Computed values

Crystal, Space group, System, Functional, "C vibrational energy ħω (lowest of three modes, frozen host lattice) [meV]", "C LVM energy (middle of 3 modes, fixed host) [meV]", Energy of the highest of the three local vibrational modes of C in a frozen host lattice [meV]
Ta4N5, I4/m, "carbon interstitial defect (C_i), preferred site, C with 1 neighboring N, host N displaced from regular lattice positions", r2SCAN, 93, 93, 93